DFT results

formula & space group & method & remark & E$_{f}$ [eV per atom] \\
\hline
PdNiIn$_{2}$Bi & P3m1 & DFT-PBEsol & - & -0.18 \\
Sc$_{3}$UCo$_{6}$Ge$_{2}$ & P3m1 & DFT (r2SCAN) & - & -0.35 \\
Hg6SeSTe4 & Cm & hybrid DFT (HSE06) & - & -0.25 \\
In$_{2}$AlGaSe$_{6}$ & P1 & DFT (r2SCAN) & - & -0.77 \\
Ca4Ga8Sn3Ge & I4/mmm & PET-MAD-S 1.6 (machine-learned potential) & - & -0.30 \\
La$_{3}$ZnIn$_{2}$ & P$\bar{3}$m1 & MACE-MPA-0 (machine-learned potential) & - & -0.45 \\
Hf2TaW3Sn2 & Cm & DFT-PBEsol & - & -0.07 \\
Li$_{10}$ZnAgCu$_{2}$ & C2 & PET-OMat-S (machine-learned potential) & - & -0.07 \\
HgZn$_{2}$O$_{3}$ & Fdd2 & DFT-PBEsol & - & -1.03 \\
Na$_{3}$Cu$_{3}$P$_{2}$Se$_{7}$S & P1 & PET-OMat-S+D3(BJ) (machine-learned potential) & - & -0.42 \\
Mg4RuRhIrAu & P2/m & mBEEF & doubtful: it includes the strain energy of another functional's geometry & -0.37 \\
ThTlAuSe$_{3}$ & Cmcm & DFT-PBEsol & - & -0.99 \\